[r2SCAN+rVV10] hexagonal Nb3S4(10-10)/cubic ScNi2(110) interface: ideal work of separation (W_sep) = 2.48 J m-2, smallest cross-interface atomic separation = 2.06 Å, Φ(Nb3S4) − Φ(ScNi2) = 0.76 eV
[r2SCAN+rVV10] Pbcn W2C(101) on P-3m1 MgI2(0001) (remark: this method failed a lab check: work of separation): ideal work of separation (W_sep) = 0.53 J m-2
[r2SCAN+rVV10] zinc blende-structured boron nitride (110)/platinum(001) interface (remark: this method failed its lab check): separation work = 1.93 J m-2, W_adh (upper limit 2 × metal surface energy) = 1.93 J m-2, contact angle θ = 103 deg
[r2SCAN+rVV10] orthorhombic Bi2TeO6(010)/tetragonal zinc germanium phosphide (100) interface: ideal work of separation (W_sep) = 1.93 J m-2, smallest cross-interface atomic separation = 1.53 Å, interface dipole = 1.07 eV